Calculated properties

Within DFT (r2SCAN), Al on Ga's site next to interstitial Be in wurtzite GaN (P63mc) (charge +2, Cs symmetry, local vibrational mode: the 3rd highest of 10 found about its light atoms) (remark: further local modes may be missing) is found to have a fraction of the mode's kinetic energy on one N atom 1.83 Å from the defect Al atom of 0.43, a mode kinetic energy fraction on the defect Al of 0.25, a fraction of the mode's kinetic energy on one N atom 1.85 Å from the defect Al atom of 0.11, a mode kinetic energy fraction on the defect Be of 0.02 and a tilt of the defect Al atom's oscillation direction away from the c-axis of 48 deg.
A complex of a Si-on-Y substitution and a N-on-O substitution ($\mathrm{Si_{Y}}$–$\mathrm{N_{O}}$) in cubic yttria (charge +1, C1 symmetry, local vibrational mode: the highest of 5, shared by the defect's Si and N) was studied in DFT (r2SCAN), where its mode kinetic energy fraction on the defect Si equals 0.42, its highest single-atom kinetic energy fraction of the mode among 3 O neighbors at 1.69 Å from the defect Si atom equals 0.18, its KE(O)/KE(mode) for O at 1.69 Å from defect Si (2nd highest ratio of 3 such atoms) equals 0.17, its mode kinetic energy fraction on the defect N equals 0.09, its fractional contribution to the mode's kinetic energy from the 3rd largest contributor of 3 oxygen atoms 1.69 Å from the defect's silicon equals 0.07 and its angle of the mode eigenvector to a ⟨100⟩ axis at the defect's silicon atom equals 6 deg.
A complex of a Si-on-Hf substitution and a Si-on-Hf substitution ($\mathrm{Si_{Hf}}$–$\mathrm{Si_{Hf}}$) in hafnia (Pca2$_{1}$) (charge -2, C1 symmetry, local vibrational mode: the 6th highest of 7) was studied in DFT (r2SCAN) (remark: may lie within the host's longitudinal optical band), where its kinetic energy fraction of the mode localized on an O atom near the defect equals 0.28, its fraction of the mode's kinetic energy on one O atom 1.68 Å from the defect Si atom equals 0.12, its mode kinetic energy fraction on the defect Si with the longer nearest-neighbor Si–O distance equals 0.08, its fraction of the mode's kinetic energy on one O atom 1.69 Å from the defect Si atom equals 0.06, its proportion of the vibrational mode's kinetic energy carried by the defect Si with the smaller separation from its closest O equals 0.05 and its fraction of the mode's kinetic energy on one O atom 1.66 Å from the defect Si atom equals 0.04.
Within DFT (r2SCAN), F on C's site next to interstitial O in 4H-SiC (P63mc) (4H polytype, charge 0, Cs symmetry, local vibrational mode: the only one, an asymmetric Si-O-Si stretch) (remark: may lie within the host's longitudinal optical band) is found to have a mode kinetic energy fraction on the defect O of 0.71, a squared amplitude of the normalised mass-weighted eigenvector on a Si atom 1.64 Å from the defect O, larger of 2 such values of 0.10, a mode KE fraction on one Si at 1.64 Å from defect O (lower of 2 values) of 0.08 and a tilt of the defect O atom's oscillation direction away from the c-axis of 36 deg.